Formula & System & Method & Remark & abs. face-to-face vacuum-level offset [eV] \\
\hline
a free-standing (112) film of 8 cation layers cut from tetragonal (P42/nmc) HfO2 & indexed on a 3.6 × 3.6 × 5.2 Å cell, with 1 × (O added as a peroxide) on each face per 36 Å² cell & r2SCAN on r2SCAN+rVV10 geometries & not checked against measurements & 0.00 \\